Simulation summary

crystal	symmetry	case	method	remark	result
near-interfacial arsenic vacancy in the HfO$_{2}$/GaAs(110) system	-	3.1 Å deep in GaAs, measured from interface 1 (upper (110) face of GaAs against HfO$_{2}$), 4 Ga neighbours	DFT-r2SCAN	one site in one model; one charge is only metastable; the defect moves or rebonds away from this site; the same calculation in HSE06 missed its lab check	Fermi level position above the GaAs VBM where the stable charge state changes between -1 and -2 1.10 eV
otherwise H-covered InN(0001)	-	reaction N2H4(g) + CH3* → N2H3* + CH4(g) (exchange with a surface group; the molecule's H atom bonds to the surface group's C atom, and the rest of the molecule stays on the surface) at a surface In atom, H on three top atoms in four, a neighbouring In bears H, 1.30 nm² cell	rev-vdW-DF2//r2SCAN+rVV10	not checked against measurements	precursor-state adsorption energy before reaction (negative = bound) -1.46 eV; reaction energy from separated reactants to adsorbed products, before desorption -0.66 eV
HfO$_{2}$($\bar{1}$11) (monoclinic, hydroxylated, 2.3 terminal OH nm⁻² + 2.3 bridging OH nm⁻²)	-	N atom (in C9H23HfN3; bonded to 2 C and Hf, and to Hf of the surface; one of 2 alike) of the adsorbed product of the step O-Hf(NEtMe)3* + O → O-Hf(NEtMe)2(NMeCHMe)* + OH (earlier: Hf(NEtMe)4 binds at O-H and loses NEtMe as HNEtMe), adsorbed at a surface density of 0.76 × 10¹⁴ per cm²	r2SCAN+rVV10	the product may have lower forms	bond length d(N-C) 1.48 Å; bond length d(N-Hf) 2.17 Å; d(N–Hf_surf) 2.37 Å; height h above the top non-H atom of the adsorbate-free slab 0.6 Å
indium gallium oxide (amorphous, 1 In per 1 Ga)	-	Ga atom (bonded to 4 O at 1.83 to 1.85 Å), pristine, quenched model 5	LAK on r2SCAN geometries	such values missed their lab check; a learned potential made the glass	gallium-71 quadrupolar coupling C_Q -7.0 MHz
amorphous indium gallium zinc oxide with an atomic ratio of In:Ga:Zn = 3:1:1	-	O atom (bonded to 1 In and 2 Zn; 3.22 Å from the defect) at interstitial H (charge -1; as H on metal; nearest metals In at 1.9 Å, In at 1.9 Å, Ga at 3.2 Å, Ga at 3.3 Å and Ga at 3.3 Å)	DFT-r2SCAN	not checked against measurements; a learned potential made the glass; usually not the lowest form at this charge; without the cell's charged background, about 0.2 eV higher per unit of positive charge; with the core hole its sign may differ	initial-state chemical shift of the O 1s binding energy from its mean in the defect-free film -0.75 eV; O 1s binding energy shift without final-state effects, relative to the same atom in the absence of the defect -0.14 eV
first intermediate of Si-N bond rupture in Si(NH$_{2}$)$_{2}$(OH)-NHSiH$_{3}$ (cluster representation of silicon nitride) by F⁻ in water	-	2 further explicit waters, etchant at 1 mol/L, associative path; at this point: adduct	B3LYP-D4/C-PCM	-	Si–N(leaving group) distance 1.754 Å; internuclear separation R(Si–F) of the new bond 1.785 Å; angle of the new bond relative to the bond to the leaving group 87 degrees
zero-bias MIM junction of FE Hf$_{0.5}$Zr$_{0.5}$O$_{2}$(001) (Pca2_1) with Mo(110) on both sides	-	8-cation-plane ordered-alloy film, bcc Mo electrodes strained to the film's in-plane lattice, abrupt monodomain model, P referenced to cubic fluorite, top electrode's interfacial plane replaced by Al	LDA on r2SCAN+rVV10 geometries	not checked against measurements; an electrode reconstructed; such voltages were far off in lab checks, mostly with the wrong sign	built-in bias V$_{bi}$ (TE minus BE electron barrier, D = 0) -0.53 V
RuTi	Pm-3m	Rh migration by the vacancy mechanism, starting from Rh on Ti's site and a vacancy of Ti, whose lowest pair has Rh moved to Ru's site	PBEsol on r2SCAN geometries	not checked against measurements; the host rearranges differently round the pair and the lone vacancy	solute–vacancy binding energy (positive = attractive) -0.01 eV